Simulation summary

Compound  Space group  Case  Theory  Remark  Result
(101) surface of α-cristobalite SiO2 with a single-silanol density of 4.9 nm⁻²  -  C atom (in C12H15HfS; bonded to 3 H and C; one of 2 alike) of the adsorbed product of the step O-Hf(MeCp)2(OMe)* + H2S → O-Hf(MeCp)2(SH)* + MeOH (earlier: Hf(MeCp)2Me(OMe) binds at O-H and loses Me as CH4), adsorbed at an areal density of 0.61/nm²  PBEsol ΔSCF on r2SCAN+rVV10 geometries  not checked against measurements; the product may have lower forms  core-level C 1s binding-energy shift (relative to C bonded to 3 H and C in gaseous Hf(MeCp)2Me(OMe)) -0.22 eV
zinc-blende InP  F-43m  Cd on In's site next to Cd on In's site, charge -1, spin 1/2, about C2v symmetry, nucleus: P with 2 In at 2.52 Å and 2 Cd at 2.60 Å, with the most spin  r2SCAN on HSE06 geometries  probably depends on the cell's size; the isotropic part lacks core polarization  isotropic hfcc a(³¹P) 73.1 MHz; ³¹P anisotropic hyperfine coupling constant b (A∥ = a + 2b) 84.3 MHz
a-C:H (36% H) containing one added Ni atom  -  mean over the most stable site of each cell  r2SCAN+rVV10 on r2SCAN geometries  not checked against measurements; the glass is a bond-switching model; charge or spin leaves the guest in some cells; an electronic state is unsure; inside a band  charge-state transition level (+/2+) referenced to the VBM -1.45 eV
aluminum  Fm-3m, #225  iridium replacing aluminum at the pure edge (1/2)⟨110⟩ dislocation, b = 1/2⟨110⟩, line direction ⟨112⟩, slip plane (111), defect spacing of 9.8 Å along the line  PBEsol  -  nearest-neighbor distance of Ir in the bulk 2.76 Å; Löwdin atomic charge on Ir (bulk) 0.28 e
amorphous GaZnO_x (Ga/Zn = 2/1)  -  O atom (bonded to 2 Ga and 1 Zn; 2.60 Å from the defect) at an O vacancy holding two H (charge 0; as two H on metals; the missing O was bonded to 2 Ga and 1 Zn; nearest metals Ga at 1.7 Å, Zn at 1.8 Å, Ga at 2.1 Å, Ga at 3.0 Å and Ga at 3.3 Å)  r²SCAN  such values missed their lab check; a learned potential made the glass  NQCC C_Q for ¹⁷O 5.00 MHz; quadrupolar asymmetry 0.84
OH substituting for Te in freestanding monolayer 2H-WTe2  -  -  r2SCAN+rVV10+SOC  the same atoms are lower as another defect; such values missed their lab check  charge-state transition level (0/+) referenced to the VBM 0.22 eV; charge-state transition level (0/+) under the CBM 0.64 eV; Fermi-level position of the +1/0 charge-state transition, with the vacuum level as zero -4.37 eV; charge-state transition level (-/0) referenced to the VBM 1.01 eV; charge-state transition level (-/0) under the CBM -0.15 eV; Fermi-level position of the 0/-1 charge-state transition, with the vacuum level as zero -3.58 eV
third intermediate in the aqueous cleavage of the Si-N bond of SiF3-N(SiH3)2 (a cluster model of silicon nitride) by acid hydrolysis with H3O⁺  -  2 further explicit waters, etchant at 1 mol/L, associative path; at this point: adduct  B3LYP-D4/C-PCM  -  d(Si–N) for the bond to the leaving group 1.968 Å; Si–O bond distance (new bond) 1.665 Å; entering group–reaction centre–leaving group bond angle 89 degrees
silicon-I  -  F interstitial neighboring substitutional Zn, μ_tot(q = +1) = 2 μB, μ_tot(q = 0) = 1 μB  DD-r2SCAN + one-dimensional multiphonon theory with HSE06 coupling  the spin is unsure; the carrier changes its orbital on the way; from an extrapolated curve; such values missed their lab check badly, and real capture can be far faster  direct multiphonon hole capture cross-section at 300 K, charge state 0 1.1e-14 cm²